| crystal | system | theory | remark | fracture-surface segregation energy of a substitutional solute relative to bulk Al$_{3}$Sc, solute on the Al$_{3}$Sc side (negative if bound) [eV] |
|---|---|---|---|---|
| substitutional Mo on the Al site at the Al$_{3}$Sc(111)/Ru(0001) coincidence interface | solute coverage 1 atom per 0.87 nm², 3:13 coincidence cell, 16.1° rotation, Ru strained 2.7% and 2.7% | DFT (r2SCAN) | not checked against measurements; an idealized interface, with no sites tried inside the Ru; the conductor would break within itself first | 0.12 |